Calculated properties

* C2N2NbZr3 [R-3m]: r2SCAN plasma frequency 6.10 eV, rms Fermi velocity 7.54 ×10⁵ m/s, resistivity times mean free path 10.4 ×10⁻¹⁶ Ω m², lowest plasma frequency 5.71 eV, highest plasma frequency 6.29 eV, resistivity times mean free path along best axis 9.91 ×10⁻¹⁶ Ω m²
* CeMn2GeN [Cmcm]: r2SCAN nearest neighbours (Mn–N) 1.91 Å, nearest neighbours (Mn–Ge) 2.53 Å, nearest neighbours (Ce–N) 2.70 Å